compound & space group & case & method & remark & result \\
\hline
rearranged form of amorphous HfO2 with F, then modified (O replaced by 2 F: 1.7 per nm²) & - & recoil ejection of HfF from the surface, E$_{recoil}$ = 16.27 eV applied to HfF as a whole along the outward surface normal, 1 Hf-O and 6 Hf-F surface bonds, Hf 1.76 Å below the topmost atom, 1.19 nm² cell, 0 K, single trajectory, desorbing fragment = kicked atoms and any ligands dragged along, minus those lost & r2SCAN molecular dynamics & may be off, as the trajectory didn't conserve energy well; a learned potential made the glass & rise of the departing fragment at 143.41 fs 3.52 Å; rise of the departing fragment at 166.9 fs 4.01 Å; rise of the departing fragment at 193.82 fs 4.56 Å \\
TiSi2 & Fddd & P migration by the interstitial mechanism, at rest P takes a site of Si and pushes that atom out, with a the shortest axis and c the longest, in the fastest direction, along [100] & r2SCAN + harmonic transition-state theory & not checked against measurements; the lowest interstitial has a host atom off its site, which may take a high barrier to reach; in the undisturbed crystal it would dissolve less, bind to vacancies more strongly and perhaps move faster; one saddle of the network is mostly a move of host atoms, with an assumed prefactor; an unconverged hop may be higher; most of the impurity would be trapped at vacancies, so a measured diffusivity would be lower & log₁₀[D(100 °C)/(m² s⁻¹)] -13.8; log₁₀[D(400 °C)/(m² s⁻¹)] -11.3; log₁₀[D(800 °C)/(m² s⁻¹)] -10.3; effective activation energy of diffusivity, −k$_B$ d(ln D)/d(1/T), at 400 °C 0.38 eV \\
elementary step MoO$_2$Cl$_2$* + Al* ⟶ MoO$_2$Cl* + AlCl* on Al-precovered Mo(110) at 14.3 Al per nm² & - & 1.12 nm² surface supercell & rev-vdW-DF2 & this method missed its lab check on clean surfaces' barriers; the barrier may be too low, as DFT didn't follow the whole path; the clean surface was searched harder than the layer & change in transition-state energy from the clean surface, with both energies relative to the gas 1.72 eV \\
W substituting for Al at the coincidence interface of Al$_3$Sc(111) with N-terminated wurtzite AlN(000$\bar{1}$) & - & lowest-energy site, one solute atom per 1.16 nm², 4:13 surface unit cell match, twist angle 13.9°, AlN strain 3.2% and 3.2% & r2SCAN & an idealized interface, with no sites tried inside the AlN & shortest W-Al distance from the solute 2.57 Å; shortest W-Sc distance from the solute 2.85 Å; W solute charge from Bader analysis -2.35 e; Voronoi volume V$_V$ of solute W 16.6 Å³ \\
diffusion of the interstitial B in bulk tetragonal WSi2 & - & - & r2SCAN & this method missed its lab check & energy barrier for migration 1.72 eV \\
amorphous 10:1:1 indium-gallium-zinc oxide & - & 6 Zn atoms, defect-free, melt-quenched sample 5 & LAK on r2SCAN geometries & such values missed their lab check; a learned potential made the glass & site-averaged absolute value of C_Q for ⁶⁷Zn (all Zn sites) 20.7 MHz; mean abs(C_Q) of ⁶⁷Zn (3 sites, Zn–O CN = 4) 21.1 MHz; mean abs(C_Q) of ⁶⁷Zn (3 sites, Zn–O CN = 5) 20.2 MHz \\
Mg on Ga's site near the interface of Si3N4 on the polar faces of GaN & - & 3.2 Å into the GaN from interface 1, the Ga face, (0001), of GaN against Si3N4 & HSE06 & one site in one model; shallow levels aren't counted & thermodynamically stable charge state for all Fermi levels in the GaN gap -1 e \\
cubic germanium & Fd$\bar{3}$m, No. 227 & brittle cleavage along a (111) sheet of P solutes occupying Ge lattice sites, 1.79 P atoms/nm² (1 per 4 primitive surface cells), charge-neutral supercell, cleaved between atomic layers 2.46 Å apart & r2SCAN & - & traction at a rigid opening displacement of 2.2 Å 1.92 GPa \\
a-InGaZnO$_4$ & - & reaction Ga-O + CH3OH → Ga-OCH3 + H-O of one molecule with one Ga-O bond, attack on the Ga of an GaO4 unit at one 1.84 Å bond chosen for a low saddle point, leaving O shared by 3 Ga at 114° and 152° to that bond & rev-vdW-DF2 on r2SCAN+rVV10 geometries & barely checked against measurements; a learned potential made the glass; other bonds change too; probably about 0.2 eV too low, to judge by coupled cluster on molecules; the search is unsure in glasses with a metal; includes the molecule's move from another atom, where it may react more easily; the attacked bond doesn't fully break; a higher saddle may lie on the way & E$_a$ (from the molecule's lowest state next to the bond) 0.47 eV \\
wurtzite AlN & P63mc & Au on Al's site, neutral, 2 unpaired electrons, 1e20 defects/cm³ & PBEsol (partly with r2SCAN force constants) + T-matrix and Boltzmann transport & the same calculation in r2SCAN missed its lab check; leaves out scattering by the defect's spin or reorientation; rough, as its electronic state depends on the k-points; sensitive to a small gap between the defect's levels & average phonon-defect relaxation rate 1/τ at 2 THz, mass mismatch only 11 ns⁻¹; average phonon-defect relaxation rate 1/τ at 3 THz, mass mismatch only 280 ns⁻¹; average phonon-defect relaxation rate 1/τ at 4 THz, mass mismatch only 370 ns⁻¹; average phonon-defect relaxation rate 1/τ at 6 THz, mass mismatch only 69 ns⁻¹; average phonon-defect relaxation rate 1/τ at 8 THz, mass mismatch only 65 ns⁻¹; average phonon-defect relaxation rate 1/τ at 12 THz, mass mismatch only 73 ns⁻¹ \\
AlH(N(CH3)2) adsorbed on Al/Cu-terminated η2-CuAl(001) (axes b < c < a) & - & - & rev-vdW-DF2 & this method missed its lab check & energy of formation from Al(s), CH$_4$(g), NH$_3$(g) and H$_2$(g) 0.17 eV \\
rutile magnesium fluoride & P4$_2$/mnm, No. 136 & Pb$_{\mathrm{Mg}}$ center & DD-RSH-CAM & a charge may not be stable & zero-phonon line for electron capture in charge state +1 8.19 eV; Franck–Condon shift for electron capture at charge +1 2.17 eV; ⟨ħω⟩ (e⁻ capture, initial q = +1) 67 meV; HR factor S, lower limit (e⁻ capture, charge state +1) 32.5; configuration-coordinate crossing-point barrier for electron capture by the +1 charge state 4.17 eV; free-to-bound emission peak (radiative electron capture, initial q = +1) 6.02 eV \\